DFT results

- RuSiTa (space group Pnma): DFT-r2SCAN ΔH$_f$ -0.70 eV atom⁻¹
- CsN$_{36}$Si$_{18}$W$_7$Zr$_2$ (space group P$\bar{6}$m2): DFT-r2SCAN ΔH$_f$ -1.11 eV atom⁻¹
- CaY6Mn5O18 (space group P1): r2SCAN+U ΔH$_f$ -3.09 eV atom⁻¹
- Cu3PO4 (space group P-3m1): DFT-r2SCAN ΔH$_f$ -1.26 eV atom⁻¹
- La$_{47}$MgNNi$_{15}$ (space group Cm): DFT-PBEsol ΔH$_f$ -0.18 eV atom⁻¹
- Cu2WMoO8 (space group P-1): DFT-PBEsol ΔH$_f$ -1.56 eV atom⁻¹
- Nb$_3$HC$_2$O (space group P$\bar{3}$m1): DFT-r2SCAN ΔH$_f$ -0.94 eV atom⁻¹
- NdN (neodymium mononitride) (space group Fm$\bar{3}$m), no spin: DFT-r2SCAN ΔH$_f$ -1.59 eV atom⁻¹ [expt.: NdN (rock salt, Fm-3m): formation enthalpy = -327 kJ/mol]
- Ba$_4$NaO$_4$ (space group I4/m): DFT-r2SCAN ΔH$_f$ -2.34 eV atom⁻¹
- C$_6$HfMo$_3$ScV (space group P$\bar{6}$c2): DFT-r2SCAN ΔH$_f$ -0.47 eV atom⁻¹
- GePt$_2$ (space group I4/mmm): DFT-r2SCAN ΔH$_f$ -0.43 eV atom⁻¹
- B$_6$CLi (space group Amm2): DFT-r2SCAN ΔH$_f$ -0.27 eV atom⁻¹
- Bi$_6$Hf$_2$O$_{18}$Rb$_7$Sc (space group P$\bar{3}$1m): DFT-r2SCAN ΔH$_f$ -1.98 eV atom⁻¹
- CInV$_2$ (space group P6$_3$/mmc): DFT-r2SCAN ΔH$_f$ -0.44 eV atom⁻¹
- B$_2$ClZr$_2$ (space group P6$_3$/mmc): DFT-r2SCAN ΔH$_f$ -1.06 eV atom⁻¹
- Mn$_4$Sb$_2$Si (space group I4/mcm): DFT-r2SCAN ΔH$_f$ -0.18 eV atom⁻¹
- B$_4$BiO$_{12}$Sc$_3$ (space group R$\bar{3}$): DFT-r2SCAN ΔH$_f$ -2.95 eV atom⁻¹
- BaGe$_2$Ir$_2$ (space group I4/mmm): r2SCAN+rVV10 ΔH$_f$ -0.69 eV atom⁻¹
- O$_6$TiW$_2$ (space group P4$_2$/mnm): DFT-r2SCAN ΔH$_f$ -2.45 eV atom⁻¹
- AgNa$_3$O$_2$ (space group Ibam): DFT-HSE06 ΔH$_f$ -1.01 eV atom⁻¹
- NaCu2Si2 (space group I4/mmm): DFT-r2SCAN ΔH$_f$ -0.04 eV atom⁻¹
- AsCaLi (space group P$\bar{6}$2m): r2SCAN+rVV10 ΔH$_f$ -1.23 eV atom⁻¹
- Fe$_6$Si$_6$V (space group Immm): DFT-r2SCAN ΔH$_f$ -0.24 eV atom⁻¹
- ZrTiSe4 (space group P2/m): r2SCAN+rVV10 ΔH$_f$ -1.42 eV atom⁻¹